Simulation summary

formula	symmetry	system	method	remark	result
barium metatitanate (BaTiO3)	P21/m, #11	(001) surface, slab thickness = 6.3 Å	DFT (PBEsol)	-	IP 5.25 eV
LaYO2Te	I4mm, #107	(100) surface, slab thickness = 4.0 Å	r²SCAN+rVV10	-	conduction band minimum below the vacuum level 1.68 eV
HfZrTi2Sn2S12	P1, #1	-	PET-OMat-S+D3(BJ) (machine-learned potential)	-	modulus of rigidity (Hill average) 23.61 GPa; polycrystalline Young's modulus (Hill) 59.16 GPa; Γ-point frequency of the computational cell's topmost phonon branch 355.6 cm-1; mixing energy relative to HfTiSnS6 and ZrTiSnS6 in the Cm structure 0.064 meV atom⁻¹; Poisson's ratio ν_H in the Hill approximation 0.253
Ba2HfMoO6	Fm-3m	neutral Hf vacancy, 40-atom cell	DFT (PBEsol)	-	near-Fermi-level density of states (DOS, window half-width ≈ 0.4 eV) 0.219 states/eV per atom; spin polarization near E_F 0.03 %; total spin magnetic moment of the cell 0.658 Bohr magnetons; largest local magnetic moment (spin contribution) 0.211 Bohr magnetons
LiScPdGe	F-43m, #216	-	WC	-	bulk modulus 109 GPa
tantalum disilicide (TaSi2)	P3212, #153	Ag_Si, 1 out of 18	DFT (LDA)	-	near-Fermi-level density of states (DOS, window half-width ≈ 0.4 eV) 0.281 states/eV per atom
Ca3ZnAl3Sn2	P-62m	(10-10) surface, 6.3 Å film	DFT (PBEsol)	-	E_vac − E_F 3.48 eV
MnCoO4	C2/m, #12	Tc_Mn, 1 out of 6	HSE06+D3(BJ)	-	calculated largest energy gap near the Fermi level 1.125 eV; calculated energy gap between occupied and unoccupied states 1.125 eV; total spin magnetic moment of the cell 18 Bohr magnetons; largest local magnetic moment (spin contribution) 2.767 Bohr magnetons
SbSeCl	P21/m, #11	2D form, 1-layer	EV93	-	IP 5.76 eV
Cu6InSn	P-6m2, #187	-	r²SCAN-L	-	near-Fermi-level density of states (DOS, window half-width ≈ 0.4 eV) 0.292 states/eV per atom
Ge3Si2C	P3m1	-	DFT (PBEsol)	without LO-TO splitting	highest optical phonon frequency at Γ 639 cm-1
Ti2SiMoC4	P3m1, #156	B_C (next to 1 Si and 3 Ti), 1 out of 16	SG4	-	substitution energy E_sub 1.95 eV
SnGeSi2O8	P2, #3	neutral V_Si (site 2 of 2), 24-atom cell, chemical potentials of the pure elements	DFT (LDA)	doubtful: it includes the strain energy of another functional's geometry	E_form 14.93 eV
RhBi2	P21/c	(001) surface, 9.3 Å film	mBEEF	-	near-Fermi-level density of states (DOS, window half-width ≈ 0.2 eV) 0.606 states/eV per atom
rock-salt scandium monoselenide	Fm-3m, #225	N_Se, 1 out of 16	DFT (r2SCAN)	-	lattice parameter a 5.424 Å; doped-site bond distance d_avg, averaged over the 6 nearest neighbours 2.272 Å; ΔV_atom/V_atom -2.044 %
Ti4TaAl5	P4/mmm, #123	(110) surface, slab thickness = 5.9 Å	HISS	doubtful: it includes the strain energy of another functional's geometry	γ_surf 2.08 J m-2